Computed values

crystal & space group & theory & remark & net moment [μB/atom] \\
\hline
NbNi4 & I4/m, No. 87 & DFT-r2SCAN & - & 0.00 \\
Ga2SiSe & I-42d, No. 122 & DFT-HSE06 & - & 0.00 \\
Na2GeS3 & P21/c, No. 14 & DFT-HSE06 & - & 0.00 \\
barium stannate (BaSnO3) & C2/c, No. 15 & DFT-r2SCAN & - & 0.00 \\
Sc4P3Te & R-3m & DFT-r2SCAN & - & 0.00 \\
B2 MnRh & - & DFT-r2SCAN & the magnetic order is undecided & 0.00 \\
LaPdI & P-3m1, No. 164 & DFT-HSE06 & - & 0.00 \\
Ca2NiGe2 & C2/m & r2SCAN+rVV10 & - & 0.00 \\